cubic La3ZnBr3 [Pm-3m, cubic] was studied in r2SCAN, where its theoretical density equals 5.20 g/cc, its decomposition energy (negative if stable) equals -53 meV/atom, its atomization energy per atom equals 3.95 eV/atom and its total DOS at the Fermi energy equals 0.24 per eV per atom.